DFT results

PtCuZn3Sn2 [P63/mmc], neutral Zn-on-Sn antisite, 42-atom cell; GGA-PBEsol; DOS within ~0.4 eV of E_F: 0.261 states/eV per atom
ReMo2Se6 [No. 8], nanosheet, 2 layers; r2SCAN+D3(BJ); mean nearest-neighbour distance: 2.501 Å; vertical height h between the lowest and highest atoms: 9.811 Å; average spacing between neighboring layers: 6.451 Å
Ga2CuTi6 [No. 189]; PET-MAD-S 1.6 (machine-learned potential); B_0: 113 GPa
MoCo2 [P63/mmc], (10-10) surface, 12.0 Å film; GGA-PBEsol; mean nearest-neighbour distance: 2.378 Å; vertical distance between the film's topmost and bottommost nuclei: 10.85 Å; smallest interatomic separation: 2.199 Å
chalcopyrite CdSnAs2 [I-42d], Ga substituting for Sn, 1 in 8; PET-OMat-S (machine-learned potential); ΔE_sub: -0.12 eV
Mn2HoSi2 [No. 139]; LDA+U; DOS within ~0.4 eV of E_F: 0.705 states/eV per atom; DOS spin polarization near E_F: -2.67 %; largest on-site spin moment: 3.940 Bohr magnetons
BiScTe3 [R3m], sheet, 2 layers; GW (G₀W₀@r2SCAN) (remark: doubtful); calculated band gap: 0.38 eV
Mg4Pd3In [P4/mmm], neutral In-on-Pd antisite (site 1 of 3), 32-atom cell, from the pure elements; PET-MAD-S 1.6 (machine-learned potential); energy of formation: 1.39 eV
ordered MgSe0.5S0.5 [No. 42]; HSE; mean S–neighbor distance (4 nearest neighbors): 2.457 Å
(100) ZnPtRhTi surface [No. 119], 4.0 Å film; HISS (remark: doubtful: it includes the strain energy of another functional's geometry); surface energy per unit area: 2.27 J m⁻²
(110) ordered MgZr0.5Ti0.5 surface [No. 99], 4.2 Å film; r2SCAN+D3(BJ); DOS within ~0.2 eV of E_F: 1.132 states/eV per atom
SrZnAsF [P4/nmm], (100) surface, 4.1 Å film; HSE; surface energy per unit area: 0.62 J m⁻²
InNi8Sc3 [No. 156]; MS0 (remark: doubtful: it includes the strain energy of another functional's geometry); E_form: -0.43 eV/atom
Nb2AlScO8 [No. 8]; N12-SX; calculated largest eigenvalue gap in the neighborhood of the Fermi level: 5.005 eV; calculated HOMO-LUMO gap: 5.005 eV
ScPt2In, (110) film, about 9 Å thick, with Mg for the outermost In; HSE; work function φ: 4.00 eV
Cs2PdS2 [Immm]; GGA-PBEsol; calculated largest eigenvalue gap in the neighborhood of the Fermi level: 0.990 eV; calculated HOMO-LUMO gap: 0.990 eV